DFT results

rev-vdW-DF2 predicts that NF₃ adsorbed on Ru(0001)-(2×2)-O with 0.25 ML O in hcp hollows (0.99 intact molecules per nm²) (remark: at best metastable, as a reacted form is lower in r2SCAN+rVV10) has a d_min(N_ads-Ru_surf) of 2.10 angstrom.